DFT results

Within DFT (LDA), C40 NbSi2 (P6222) (remark: doubtful: it includes the strain energy of another functional's geometry) is found to have an enthalpy of formation of -0.64 eV per atom. When NbSi2 (P6222) is measured, the formation enthalpy is -32.1 kcal/mol (298 K).